Computed values

The band of the antisymmetric deformation of CH3 bonded to Ru and Si (mixed with the antisymmetric deformation of CH3 bonded to Si; the higher in wavenumber of 2 such; 2 modes per cell) at the reacting site after the step SiHMe3 → SiMe3* + H* on clean (0001) surface of ruthenium (A_cell = 1.0 nm²) was studied in rev-vdW-DF2 (remark: such values missed their lab check in r2SCAN+rVV10; the product may have lower forms), where its ω_harm (intensity-weighted mean) equals 1388 cm⁻¹.
The band of the C-H stretch of CH3 bonded to three Mo (the lower in wavenumber of 2 such; one mode per cell) at the reacting site after the step Pt(MeCp)Me3 → Pt(MeCp)Me2* + Me* on clean (110) surface of molybdenum (A_cell = 1.1 nm²) was studied in rev-vdW-DF2 (remark: such values missed their lab check in r2SCAN+rVV10; other bonds also changed, which the equation doesn't show; the product may have lower forms), where its vibrational frequency in the harmonic approximation equals 2577 cm⁻¹.
The band of the Si-O stretch of OH bonded to Si and Zn (one mode per cell) at the reacting site before the step Zn-O-H* + Hf(NMe2)4 → Zn-O-Hf(NMe2)3* + HNMe2 (earlier: ZnMe2 binds at O-H and loses Me as CH4, then H2O replaces the grafted group's Me with OH, releasing CH4) on OH-terminated α-cristobalite SiO2(101) with 4.9 single Si-OH groups per nm² (A_cell = 1.6 nm²) was studied in rev-vdW-DF2 (remark: such values missed their lab check in r2SCAN+rVV10), where its vibrational frequency in the harmonic approximation equals 833 cm⁻¹.
Within RPBE at r2SCAN's lattice, a defect pair of the fluorine interstitial and the fluorine interstitial in GaN (charge -2, Cs symmetry, local vibrational mode: the highest of 3 found about its light atoms, shared by the defect's F and F, in a phonon gap) (remark: its lab check passed, but had no case like this) is found to have a harmonic wavenumber for a supercell of 72 lattice sites with single-k-point sampling of 449 cm⁻¹.
The band of the antisymmetric N-H stretch of NH2 bonded to Hf (the lower in wavenumber of 2 such; one mode per cell) at the reacting site after the step N-H* + N-Hf(NH2)3* → (N)2Hf(NH2)2* + NH3 (earlier: HfCl4 binds at N-H and loses Cl as HCl, then NH3 replaces the grafted group's Cl with NH2, releasing HCl (three times)) on (0001) face of beta-Si3N4 carrying 6.0 NH2 sites and 6.0 NH sites per nm² (A_cell = 1.5 nm²) was studied in r2SCAN+rVV10 (remark: such values missed their lab check in r2SCAN+rVV10; the product may have lower forms), where its vibrational frequency in the harmonic approximation equals 3538 cm⁻¹, its anharmonic vibrational frequency in the Morse approximation equals 3379 cm⁻¹ and its harmonic frequency with H replaced by D equals 2603 cm⁻¹.
The band of the bend of OH bonded to two Hf (the lower in wavenumber of 2 such; 2 modes per cell) at the reacting site before the step O-H* + MoF6 → O-MoF5* + HF on hydroxylated m-HfO2(-111) surface (OH coverage: 2.3 nm⁻² terminal, 2.3 nm⁻² bridging) (A_cell = 1.3 nm²) was studied in rev-vdW-DF2 (remark: such values missed their lab check in r2SCAN+rVV10; other bonds also changed, which the equation doesn't show), where its ω_harm (intensity-weighted mean) equals 939 cm⁻¹.
Within HSE06, Ga on Ge's site next to interstitial O in diamond-cubic Ge (Fd-3m) (at the measured lattice, charge -1, C1 but nearly Cs symmetry, local vibrational mode: the 2nd highest of 2) is found to have a harmonic wavenumber for a supercell of 64 lattice sites with single-k-point sampling of 449 cm⁻¹.
The band of the bend of OH bonded to Al and In (mixed with the bend of OH bonded to Ga and In; the higher in wavenumber of 2 such; one mode per cell) at the reacting site after the step O-H* + O-AlCl2* → (O)2AlCl* + HCl (earlier: AlCl3 monomer binds at O-H and loses Cl as HCl) on amorphous InGaZnO4 with 6.9 OH per nm² (1.2 nm² cell) was studied in r2SCAN+rVV10 (remark: such values missed their lab check in r2SCAN+rVV10; one small patch, and a learned potential made the glass; other bonds also changed, which the equation doesn't show; the product may have lower forms), where its vibrational frequency in the harmonic approximation equals 756 cm⁻¹.
Within PBEsol, the band of the bend of OH bonded to Al (4 modes per cell) at the reacting site before the step O-H* + HfCl4 → O-HfCl3* + HCl on hydroxylated α-Al2O3(1-102) slab bearing 4.1 terminal and 4.1 bridged OH per square nanometer of surface (A_cell = 1.2 nm²) (remark: such values missed their lab check in r2SCAN+rVV10) is found to have an ω_harm (intensity-weighted mean) of 750 cm⁻¹.
Within PBEsol, the band of the Mo-O stretch of O bonded to Mo (mixed with the bend of OH bonded to Si; one mode per cell) at the reacting site after the step O-H* + MoO2Cl2 → O-MoO2Cl* + HCl on OH-functionalized 4H-SiC(0001) with one group per top-layer Si atom (A_cell = 1.0 nm²) (remark: an idealized termination; the product may have lower forms) is found to have a vibrational frequency in the harmonic approximation of 948 cm⁻¹.
The band of the Ru-C stretch of CH bonded to two C and Ru (mixed with the skeletal bend at CH bonded to two C and Ru; one mode per cell) at the reacting site after the step Si-H* + Ru(EtCp)(dmpd) → Si-Ru(EtCp)* + Hdmpd (dmpd = 2,4-dimethylpentadienyl) on H-passivated Si(100)-2×1 surface made up of H–Si–Si–H dimers (A_cell = 1.2 nm²) was studied in PBEsol (remark: the product may have lower forms), where its vibrational frequency in the harmonic approximation equals 419 cm⁻¹.
Within PBEsol, the band of the C-O stretch of CO bonded to Co and Ir (one mode per cell) at the reacting site after the step CoCp(CO)2 → Co(C5H5)(CO)* + CO* on clean (111) surface of iridium (A_cell = 1.0 nm²) (remark: such values missed their lab check in r2SCAN+rVV10; the product may have lower forms) is found to have a vibrational frequency in the harmonic approximation of 1810 cm⁻¹.